DFT results

cubic Sc2O3, W interstitial defect (W_i)
functional: HSE
r_min(W–O), charge state q = +6: 1.88 angstrom
r_min(W–O), charge state q = +5: 1.93 angstrom
r_min(W–O), charge state q = +4: 1.97 angstrom
r_min(W–O), charge state q = +3: 2.07 angstrom
r_min(W–O), charge state q = +2: 2.10 angstrom
r_min(W–O), charge state q = +1: 2.15 angstrom